cobalt chloride (CoCl2), 2D form, -1.5% uniaxial strain along a shortest lattice vector by PW91 → ionisation energy 6.26 eV
GeSSe, 2D form by HSE06 hybrid DFT (remark: doubtful: the step to a band edge, which was taken from another method's bands, may not hold here) → ionisation energy 6.33 eV
Mo2SSe3, sheet, +0.8% uniaxial strain along a shortest lattice vector by GGA-PBE (remark: doubtful) → ionisation energy 5.32 eV
cadmium iodide (CdI2), 2D form, -1.5% biaxial strain in its plane by GGA-PBEsol → ionisation energy 6.15 eV
tungsten sulfide (WS2), 2D form, +1% biaxial strain in its plane by GGA-PBE → ionisation energy 5.66 eV
Ge2Bi2S5, 2D form by DFT-LDA → ionisation energy 5.79 eV
tungsten selenide (WSe2), 2D form by HSEsol → ionisation energy 5.60 eV
GaBi3Se3Te3, 2D form by r2SCAN meta-GGA (remark: doubtful) → ionisation energy 5.74 eV
PbBi2Te4, sheet by vdW-DF2 → ionisation energy 5.74 eV
zirconium tin sulfide (ZrSnS4), 2D form by WC → ionisation energy 6.44 eV
BiSbTe3, 2D form, +1.5% biaxial strain in its plane by GGA-PBEsol → ionisation energy 5.26 eV
zirconium sulfide (ZrS2), 2D form, +4% uniaxial strain along a shortest lattice vector, other dimensions held by GGA-PBE → ionisation energy 6.47 eV